Simulation summary

With r2SCAN-D4//PBE0-D3(BJ), we obtain for the gas-phase reaction GeH3(NHMe) → GeH4 + HN=CH2 (remark: not checked against measurements) an enthalpy of reaction at 298 K of 103.8 kJ mol⁻¹.

Calculations on the fcc Ir(111)/Ir(111) interface with 27.8 × 10¹⁴ O atoms/cm² between the two sides (listed from the bottom up, close-packed rows parallel, the two leads twinned) with DFT (r2SCAN) (remark: this method missed its lab check; an idealized interface; it has moments that may be an artifact) yield an interface-stack work of separation, weakest plane of 1.99 J/m².

With PBE0-D3(BJ)//ωB97X-D3(BJ), we obtain for the gas-phase ion-pair formation e⁻ + Ru(allyl)I(CO)2 → Ru(allyl)(CO)2⁺ + I⁻ + e⁻ (remark: not checked against measurements) a 0 K thermochemical threshold energy of 6.51 eV.

With ωB97M-V//ωB97X-D3(BJ), we obtain for the gas-phase dissociation SnCl4(OMe2)⁻ (in loosely held pieces) → SnCl3(OMe2) + Cl⁻ (remark: not checked against measurements) a fragmentation energy at 0 K of 2.17 eV.

Calculations on a surface Mo atom (bonded to O and 10 Mo, and to O and C of the adsorbate; 1.1 Å below the adsorbate-free surface's top heavy atom) beside reacted tricarbonyl(2,3-dimethylbutadiene)ruthenium (split into C8H10O2Ru (on Mo and O) and CO (on Mo)) on Mo(110), with half a layer of O in threefold hollows (2×1) (coverage 0.89 per nm²) with PBEsol ΔSCF on r2SCAN+rVV10 geometries (remark: its lab check passed, but had no case like this; other products may be lower) yield a Mo 3d5/2 BE (vs. E<sub>F</sub>, one-point calibration to experiment) of 228.19 eV and a ΔE<sub>B</sub>(Mo 3d5/2) relative to the substrate line of 0.29 eV.

With HSE06 ΔSCF on r2SCAN geometries, we obtain for a Zn atom (with a share of the trapped electrons; neighbours O at 1.95, 1.96 and 2.10 Å; nearest metal In at 2.49 Å; 3.08 Å from the defect) at interstitial H (charge -1; as a hydroxyl; nearest metals Ga at 2.3 Å, Zn at 2.5 Å, Zn at 2.6 Å, In at 3.0 Å and Zn at 3.1 Å) in amorphous InGaZnO<sub>4</sub> cooled from the melt at 3 K/ps (remark: not checked against measurements; a learned potential made the glass; it may ionize in a larger cell; metals trap two of the electrons, and in HSE06 such forms are almost never as stable as charge +1; without the cell's charged background, about 0.2 eV higher per unit of positive charge) a Zn 2p XPS binding energy shift vs. the mean over Zn atoms in the defect-free film of -0.12 eV.

Calculations on silicon nitride (Si<sub>3</sub>N<sub>4</sub>) [P6<sub>3</sub>/m] (β-Si<sub>3</sub>N<sub>4</sub> structure, uniaxial compression along [2-1-10], all other stress components relaxed) with DFT (PBEsol) yield a compressive true stress σ<sub>true</sub> at 0.8% compressive strain of 2.46 GPa, a compressive true stress σ<sub>true</sub> at 2% compressive strain of 6.12 GPa, a compressive true stress σ<sub>true</sub> at 4% compressive strain of 11.9 GPa, a compressive true stress σ<sub>true</sub> at 6% compressive strain of 17.2 GPa, a compressive true stress σ<sub>true</sub> at 8% compressive strain of 21.9 GPa and a compressive true stress σ<sub>true</sub> at 10% compressive strain of 26.1 GPa.

Calculations on gaseous SiH3(OAc) (name: (acetato)silane) with ωB97M-V//ωB97X-D3(BJ) (remark: the ion is at best metastable) yield an rms radius of the anion orbital holding the extra electron after geometry relaxation of 1.7 Å.

Calculations on the reaction O-H* + O-Ru(C5H5)* → (O)2Ru* + CpH (later ligand exchange; following O-H* + RuCp2 → O-Ru(C5H5)* + CpH; the grafted Ru is bonded to one O and one OH of the surface) on amorphous SiO<sub>2</sub> surface with an OH density of 4.1 nm⁻² (1.45 nm² supercell) with ωB97M-V//r2SCAN+rVV10 (remark: not checked against measurements; one patch of a glass that a learned potential made) yield a reaction energy to separated products at the most favourable site found of 3.51 eV.

With B2GP-PLYP-D3(BJ)//ωB97X-D3(BJ), we obtain for the gas-phase ion-pair formation e⁻ + Ru(MeCp)H → RuH⁺ + MeCp⁻ + e⁻ (remark: not checked against measurements; a ground state's spin is unsure) a 0 K thermochemical threshold energy of 10.63 eV.

With r2SCAN with semicore states, we obtain for an In atom (bonded to 5 O at 2.06 to 2.19 Å) in In-Ga-Zn oxide (amorphous, 2:1:2 metal atomic ratio) (quenched sample no. 3, free of defects) (remark: such values missed their lab check, which had only other elements; a learned potential made the glass) a ¹¹⁵In nuclear quadrupole coupling constant (C_Q) of 290 MHz.

With transition-state theory on optB88-vdW//r2SCAN+rVV10, we obtain for the reaction Hf(NMe2)4 → C8H23HfN4* + H* (by C-H scission; Hf(NMe2)4 = tetrakis(dimethylamido)hafnium) at a full inhibitor layer of acetylacetone (enol) (bound by Hacac → C5H7O2* + ½ H2; 2.7 per nm²), less one molecule per cell, on Co (0001), bare (surface cell area 1.47 nm², p = 10 Pa) (remark: not checked against measurements; with estimated vibrations) an Arrhenius activation energy for reaction from the adsorbed state (250 °C) of 0.24 eV, a log10(k/s⁻¹) from the adsorbed state at 250 °C of 10.8, a log10(k_−1/s⁻¹) for the reverse step at 250 °C of 7.5 and a log10 of the reactive sticking probability at 250 °C of -5.7.